Calculated properties

Task: estimate the r2SCAN result for ZnCdTaN3 (C2/m) (remark: doubtful: the cell and its end members may not have kept one structure).
Answer: formation energy referenced to the C2/m phases of Cd2TaN3 and Zn2TaN3 8.579 meV/atom

Q: What does PET-OMat-S (machine-learned potential) give for CsLiCdTe2 (I-4m2)?
A: The wavenumber of the lowest-lying optical phonon at the Brillouin zone centre (negative if imaginary) is 40.55 1/cm.

Q: What does PBEsol give for MgYAu2 (P4/mmm)?
A: The compression modulus is 89 GPa.

Q: What does HSE06+D3(BJ) give for the neutral Se vacancy (site 3 of 4) in Hf3PtSe8 (C2/m) (calculated in a cell of 36 atoms)?
A: The computed largest energy gap near the Fermi level is 0.839 eV, the computed energy separation between the highest filled and lowest empty states is 0.000 eV and the maximum site-projected spin moment is 0.000 μ_B.

Task: estimate the HSE06 result for the (11-20) surface plane of ZnSe (R3m) (4.0 Å thin film).
Answer: E_surf 0.26 J/m²
When ZnSe (F-43m) is measured, the surface energy is 0.6 J/m² ((110) face, fracture energy, fracture experiments).

Q: What does PBEsol give for Ca4Rh4In15Sn (Amm2)?
A: The average DOS within approximately ±0.4 eV of the Fermi level is 0.253 states/eV per atom.

Task: estimate the r2SCAN result for V2CS (R-3m).
Answer: average DOS within approximately ±0.2 eV of the Fermi level 0.633 states/eV per atom, Fermi-surface average of vF 2.912 10⁵ m/s, Hill shear modulus 113.2 GPa, Hill-averaged Young's modulus 284.1 GPa, C11 322.0 GPa and C12 68.16 GPa

Q: What does PET-OMAD-S (machine-learned potential) give for the neutral Ir self-interstitial in IrAl5 (I4/mcm) (Al-rich case, periodic cell with 48 atoms)?
A: The E_form is 1.45 eV.

Q: What does LDA give for the (100) surface plane of CsNaTe (P4/nmm) (13.1 Å thin film)?
A: The electron affinity χ is 2.40 eV.

Q: What does r²SCAN+rVV10 give for the (100) surface plane of Ti5In2Bi (I4/mmm) (10.4 Å thin film)?
A: The average DOS within approximately ±0.2 eV of the Fermi level is 0.947 states/eV per atom.

Task: estimate the r²SCAN-L result for Sr2Au2Ge3 (Cmcm) (remark: doubtful: it includes the strain energy of another functional's geometry).
Answer: ΔHf -0.54 eV atom⁻¹

Q: What does PET-OMat-S (machine-learned potential) give for RuWNiCuAl4 (Fmm2) (remark: doubtful: the cell and its end members may not have kept one structure)?
A: The formation energy referenced to the Pmmm phases of Ru2NiCuAl4 and W2NiCuAl4 is 32.57 meV/atom.

Task: estimate the HSE06 result for the neutral S vacancy in Zn6S2Se3Te (P-4m2) (24-atom supercell, referenced to the pure elements).
Answer: E_form 3.60 eV

Q: What does PBEsol give for the (100) surface of Li2O (P42/mnm) (10.7 Å film)?
A: The E_vac − E_VBM is 3.26 eV.

Task: estimate the r2SCAN result for neutral Ta on the vanadium site in V2TaNbO8 (Immm) (calculated in a cell of 36 atoms).
Answer: average DOS within approximately ±0.4 eV of the Fermi level 0.266 states/eV per atom, degree of spin polarisation around EF 81.54 %, total spin magnetic moment of the cell 11.98 μ_B and maximum site-projected spin moment 1.836 μ_B

Q: What does PET-OMat-S (machine-learned potential) give for the neutral S vacancy (next to 2 Sn and 1 Ti) in WTiSn2S8 (C2/m) (24-atom supercell, referenced to the pure elements)?
A: The E_form is 0.33 eV.

Task: estimate the LDA result for the (100) surface of Sc2Cr2CSi2 (C2/m) (12.7 Å film).
Answer: total magnetic moment per atom 0.26 μ_B/atom

Task: estimate the PBEsol+D3 result for a sheet of InGaSe2 (P3m1) (2 layers).
Answer: E_vac − E_VBM 5.69 eV

Q: What does PBEsol give for B substituting for Al (site 1 of 2) in In5Al2Sb7 (Cm) (1 in 6)?
A: The computed energy separation between the highest filled and lowest empty states is 0.000 eV.

Q: What does PBEsol give for Ca2Zn2In (P4/mbm)?
A: The average DOS within approximately ±0.4 eV of the Fermi level is 0.582 states/eV per atom.

Q: What does r²SCAN+rVV10 give for Pt3Ni3Ge4 (Amm2)?
A: The average DOS within approximately ±0.4 eV of the Fermi level is 0.397 states/eV per atom.

Q: What does r2SCAN give for Sn at the Nb position (site 1 of 2) in Ta3Nb2V2N7 (P3m1) (x_Sn = 12.5%)?
A: The computed energy separation between the highest filled and lowest empty states is 0.000 eV.

Q: What does HSE06 give for MgCdPbHgSe4 (I-4) (remark: doubtful: the cell and its end members may not have kept one structure)?
A: The formation energy referenced to the I-42m phases of MgCd2HgSe4 and MgPb2HgSe4 is 5.247 meV/atom.

Q: What does HSE06 give for the (100) surface of SrNbIr (P4/nmm) (4.5 Å film) (remark: doubtful: it includes the strain energy of another functional's geometry)?
A: The E_surf is 1.26 J/m².

Task: estimate the optB88-vdW result for Nb3Si2 (P4/mbm).
Answer: computed band gap 0.00 eV

Q: What does mBEEF give for MoCrMnAl (F-43m) (remark: doubtful)?
A: The average DOS within approximately ±0.4 eV of the Fermi level is 0.567 states/eV per atom, the degree of spin polarisation around EF is -90.12 % and the maximum site-projected spin moment is 1.933 μ_B.

Q: What does r²SCAN+D3(BJ)+SOC give for the (110) surface plane of orthorhombic Ti3Sn (5.0 Å thin film)?
A: The work function is 4.47 eV.

Task: estimate the r²SCAN+SOC result for LaCr2P2 (I4/mmm).
Answer: average DOS within approximately ±0.2 eV of the Fermi level 0.881 states/eV per atom, maximum site-projected spin moment 1.808 μ_B and largest orbital moment magnitude on any atom 0.009 μ_B

Task: estimate the HSE06 result for a neutral Sn-on-Ti antisite in SnTiF6 (C2/c) (48-atom cell).
Answer: computed largest energy gap near the Fermi level 4.112 eV and computed energy separation between the highest filled and lowest empty states 4.112 eV

Task: estimate the r2SCAN result for Pd substituting for Ag (13-fold site) in Ca2ScAg3 (P4/mmm) (16.7% Pd) (remark: doubtful: the k-mesh, or the interpolation on it, may be too coarse).
Answer: average DOS within approximately ±0.4 eV of the Fermi level 0.627 states/eV per atom

Q: What does r2SCAN give for a neutral N vacancy (site 1 of 5) in Hf8CN7 (P2/m) (32-atom cell, from the pure elements) (remark: doubtful)?
A: The E_form is 3.47 eV.

Q: What does r²SCAN+D3(BJ) give for Sb substituting for Te (site 4 of 4) in WMo3S4Te4 (Cm) (1 in 16)?
A: The lattice constant a is 27.20 Å, the b is 3.358 Å, the cell length c is 5.796 Å, the average distance from the dopant site to its 3 nearest neighbors is 2.744 Å and the relative variation of the volume per atom is -0.706 %.